Computed values

GaZr7N8 [Fm-3m], neutral vacancy on the nitrogen sublattice by r2SCAN meta-GGA => vacancy-induced Δμ_tot 0.00 Bohr magnetons
Ba2Rh2Sn [Immm] by r2SCAN meta-GGA => net magnetization 0.00 μB/atom
CoNi3Si4 [P2_1/m], (10-2) surface, spin polarization neglected by RPBE => γ_surf 1.78 J/m^2
CdSiAsP [I212121] by r²SCAN+rVV10, without spin-orbit coupling, averaged at 300 K, over all directions => mean hole effective mass m_h* 0.39 m_e
TlSbTe2 [R-3m], face: (0 0 1) by a learned potential, on slabs that it relaxed and DFT didn't => area-weighted surface energy of the Wulff shape (MLIP-relaxed slabs, no DFT relaxation) 0.36 J/m^2, percentage area of the dominant form in the equilibrium habit, from slabs optimised with a machine-learned interatomic potential and not DFT 18 %, flatness of the Wulff construction from slabs optimized with a machine-learned interatomic potential and not with DFT 1.09, elongation of the equilibrium crystal shape from slabs relaxed with a machine-learned potential rather than DFT 1, Wulff shape sphericity (MLIP-relaxed slabs, no DFT relaxation) 0.96, Wulff area fraction of {001} from slabs relaxed with a machine-learned potential and not with DFT 9 %
HgC2S2O6F6 [R-3] by HSE06+D3 => net magnetization 0.00 μB/atom
In3GaO6 [Ia-3], interstitial Cl by the study of a defect (r²SCAN, against HSE06's band edges) => defect formation enthalpy at mid-gap E_F under the growth conditions most favourable to the defect 4.44 eV, formation energy of the interstitial with the Fermi level at midgap, referenced to the pure element 3.24 eV
AgPtO2 [P2/m] by DD-r²SCANH with spin-orbit coupling => bandgap difference (lowest direct − fundamental, DD-r2SCANH) 0.26 eV